{"compound": "ScPS2Se2", "space_group": "#5", "method": "DFT (r2SCAN)", "remark": "doubtful", "mean high-frequency relative permittivity": 6.420, "n_avg (long-wavelength limit, mean over directions)": 2.534}
{"compound": "AlNiMo", "space_group": "#74", "method": "PET-OMat-S (machine-learned potential)", "remark": "without LO-TO splitting", "highest-frequency Γ mode without LO–TO splitting [cm⁻¹]": 567}